DFT results

With DFT (r2SCAN), we obtain for HfZrIn (P4/nmm) (-3.6% biaxial strain in the (110) plane) (remark: without LO-TO splitting) a highest-frequency Γ mode without LO–TO splitting of 220 cm⁻¹.

As measured, unstrained Pd2Si (P-62m) has a band gap of 0 eV (a metal, no gap). With hybrid DFT (HSE06), we obtain for Pd₂Si (Immm) (on the lattice of Cu2Si) a computed band-gap energy of 0.0 eV.

Calculations on Ga3Al2Bi3Sb2 (C2) (+2.4% biaxial strain in the (001) plane, other dimensions held) with DFT (r2SCAN) yield a lowest Γ-point phonon frequency excluding acoustic modes (imaginary reported as negative) of 55.33 cm⁻¹.

Calculations on RbKPtC2 (P3m1) with DFT-LDA yield a lowest Γ-point phonon frequency excluding acoustic modes (imaginary reported as negative) of 46.20 cm⁻¹.